DFT results

compound & system & method & remark & result \\
\hline
α-cristobalite SiO2(101) surface with 4.9 single silanol groups per nm² & band of the O-H stretch of OH bonded to Hf (the 2nd highest in wavenumber of 3 such; one mode per cell) at the reacting site before the step Hf-O-H* + SiH3(NiPr2) → Hf-O-SiH3* + HNiPr2 (earlier: HfCl4 binds at O-H and loses Cl as HCl, then H2O replaces the grafted group's Cl with OH, releasing HCl (three times)), slab model with a cell area of 1.6 nm² & r²SCAN+rVV10 & - & mean length of the stretching bonds 0.959 Å; Cartesian force constant between the bond's two atoms (along the bond) 51.2 eV/Å² \\
(2×1) reconstruction of clean Si(001) & band of the antisymmetric Ge-H stretch of GeH3 bonded to Ge (2 modes per cell) at the reacting site after the step GeH4(g) → GeH3* + H* (at neighbouring atoms of two dimers in one row (bare Ge and bare Ge)), slab model with a cell area of 2.4 nm² & DFT-PBEsol & the product may have lower forms & mean length of the stretching bonds 1.534 Å \\